DFT results

* monoclinic Pb₄S₂SeTe in C2: PBE0-1/3 theoretical maximum bandgap in the neighbourhood of the Fermi energy 1.844 eV, theoretical gap between the highest occupied and lowest unoccupied levels 1.844 eV